Calculated properties

Formula; Symmetry; Functional; Remark; Result; lab value
Fe₅Ba₂O₁₀; R3̄m; DFT-r2SCAN; -; "maximum on-site magnetic moment 3.89 μ_B; J_s 0.58 T; magnetic energy difference ΔE = E_other − E_FM (lowest-energy other order) -202 meV per magnetic atom"; -
FeSr₃Na₃As₄; P6₃mc; DFT-r2SCAN; -; "maximum on-site magnetic moment 3.38 μ_B; J_s 0.00 T; magnetic energy difference ΔE = E_other − E_FM (lowest-energy other order) -109 meV per magnetic atom"; -
RuMnLiCl₆; P312; r²SCAN+U+rVV10; -; "maximum on-site magnetic moment 4.47 μ_B; J_s 0.00 T; magnetic energy difference ΔE = E_other − E_FM (lowest-energy other order) -11.7 meV per magnetic atom"; -
VCuO₃; Cmcm; r²SCAN+U; -; "maximum on-site magnetic moment 0.74 μ_B; J_s 0.00 T; magnetic energy difference ΔE = E_other − E_FM (lowest-energy other order) -2 meV per magnetic atom"; -
TcRuBiO₆; P3̄1c; DFT-r2SCAN; -; "maximum on-site magnetic moment 1.46 μ_B; J_s 0.00 T"; -
Mg₅Ni₄O₉H₃F₃; P3m1; r²SCAN+U; -; "maximum on-site magnetic moment 1.68 μ_B; J_s 0.00 T"; -
Fe₂NaF₆; P312; r²SCAN+U; the magnetic order is undecided; "maximum on-site magnetic moment 4.08 μ_B; J_s 0.90 T; magnetic energy difference ΔE = E_other − E_FM (lowest-energy other order) -0.2 meV per magnetic atom"; -
GdKTe₄; P4/nbm; DFT-r2SCAN; -; "maximum on-site magnetic moment 7.07 μ_B; J_s 0.00 T; magnetic energy difference ΔE = E_other − E_FM (lowest-energy other order) -3 meV per magnetic atom"; -
PtCo₃; Pm3̄m; DFT-PBE; -; "maximum on-site magnetic moment 1.84 μ_B; J_s 1.35 T; spin polarization ratio at the Fermi energy (absolute value) 77 %; magnetic energy difference ΔE = E_other − E_FM (lowest-energy other order) 135 meV per magnetic atom"; PtCo3 (phase not stated): saturation magnetisation 1.382 T
CrNbF6; I4/mmm; DFT-r2SCAN; -; "maximum on-site magnetic moment 3.08 μ_B; J_s 0.00 T"; -
U2C2As; C2/m; DFT-r2SCAN; -; "maximum on-site magnetic moment 1.62 μ_B; J_s 0.00 T; spin polarization ratio at the Fermi energy (absolute value) 0.0 %; magnetic energy difference ΔE = E_other − E_FM (lowest-energy other order) -68 meV per magnetic atom"; -
MnMoO₄·H₂O; C2/c; r²SCAN+U+rVV10; -; "maximum on-site magnetic moment 4.13 μ_B; J_s 0.00 T; magnetic energy difference ΔE = E_other − E_FM (lowest-energy other order) -8 meV per magnetic atom"; -
cubic strontium manganese trioxide; -; DFT-r2SCAN; -; "maximum on-site magnetic moment 2.39 μ_B; J_s 0.00 T; magnetic energy difference ΔE = E_other − E_FM (lowest-energy other order) -102 meV per magnetic atom"; ordered moment 2.6 μB (cubic perovskite, for Mn)
FeMnB; Fmmm; DFT-r2SCAN; -; "maximum on-site magnetic moment 2.51 μ_B; J_s 1.90 T; spin polarization ratio at the Fermi energy (absolute value) 20 %; magnetic energy difference ΔE = E_other − E_FM (lowest-energy other order) 34 meV per magnetic atom"; -
manganous bicarbonate; Pbca; r²SCAN+U+rVV10; -; "maximum on-site magnetic moment 4.23 μ_B; J_s 0.00 T; magnetic energy difference ΔE = E_other − E_FM (lowest-energy other order) -8 meV per magnetic atom"; -
lithium osmate; Pmma; DFT-r2SCAN; -; "maximum on-site magnetic moment 1.21 μ_B; J_s 0.00 T; spin polarization ratio at the Fermi energy (absolute value) 0.0 %; magnetic energy difference ΔE = E_other − E_FM (lowest-energy other order) -135 meV per magnetic atom"; -
Ruddlesden-Popper Fe₂Sr₃O₆; -; DFT-r2SCAN; -; "maximum on-site magnetic moment 3.57 μ_B; J_s 0.00 T; magnetic energy difference ΔE = E_other − E_FM (lowest-energy other order) -265 meV per magnetic atom"; -
FeAgF₅; C2/c; r²SCAN+rVV10; -; "maximum on-site magnetic moment 3.87 μ_B; J_s 0.00 T; magnetic energy difference ΔE = E_other − E_FM (lowest-energy other order) -29 meV per magnetic atom"; -
La2YMnO6; P21/c; r²SCAN+rVV10; the magnetic order is undecided; "maximum on-site magnetic moment 3.26 μ_B; J_s 0.34 T; magnetic energy difference ΔE = E_other − E_FM (lowest-energy other order) 0.1 meV per magnetic atom"; -
PbNi₂Gd₂; Cmmm; DFT-r2SCAN; -; "maximum on-site magnetic moment 7.10 μ_B; J_s 0.00 T; spin polarization ratio at the Fermi energy (absolute value) 0.0 %"; -
CrLiSe₂; Cmmm; DFT-r2SCAN; -; "maximum on-site magnetic moment 2.98 μ_B; J_s 0.47 T; spin polarization ratio at the Fermi energy (absolute value) 99 %; magnetic energy difference ΔE = E_other − E_FM (lowest-energy other order) 4.3 meV per magnetic atom"; -
FeAgTl₂F₆; P4/m; r²SCAN+U; -; "maximum on-site magnetic moment 4.01 μ_B; J_s 0.00 T; magnetic energy difference ΔE = E_other − E_FM (lowest-energy other order) -42 meV per magnetic atom"; -
Gd₂CaTe₂S₂; R3̄m; r²SCAN+D3; -; "maximum on-site magnetic moment 6.97 μ_B; J_s 0.00 T; magnetic energy difference ΔE = E_other − E_FM (lowest-energy other order) -1 meV per magnetic atom"; -
Fe₄ZrTh; F4̄3m; DFT-r2SCAN; -; "maximum on-site magnetic moment 2.50 μ_B; J_s 0.89 T; spin polarization ratio at the Fermi energy (absolute value) 15 %; magnetic energy difference ΔE = E_other − E_FM (lowest-energy other order) 14 meV per magnetic atom"; -